With DFT (r2SCAN), we obtain for FeRu4In5 (P4/mmm) a density of states within about 0.2 eV of the Fermi level of 0.845 states/eV per atom, a spin polarisation near the Fermi level of -14.98 % and a largest spin moment on one atom of 2.730 μB.